Simulation summary

When Ir(Me-amd)(CO)2 adsorbed on Ir(111) precovered with 5.0 C2H5 per nm² (1.61 nm² cell, Me-amd: N,N'-dimethylacetamidinate) is calculated with RPBE//rev-vdW-DF2 (remark: the same calculation in rev-vdW-DF2 missed its lab check on clean surfaces), the energy of adsorption (negative = exothermic) is 1.97 eV and the coverage-induced change in adsorption energy from the clean surface (positive if weaker) is 3.43 eV.

When an O atom (bonded to 3 Ga; 2.54 Å from the defect) at an O vacancy holding one H (charge +1; as H on metal; the missing O was bonded to 1 In and 2 Ga; nearest metals Ga at 1.9 Å, In at 2.2 Å, Ga at 2.3 Å, Ga at 3.1 Å and Ga at 3.7 Å) in In-Ga-O in the amorphous phase (In:Ga at. ratio 1:2) is calculated with DFT (r2SCAN) (remark: such values missed their lab check; a learned potential made the glass), the C_Q(¹⁷O) is 4.88 MHz and the EFG asymmetry parameter η is 0.23.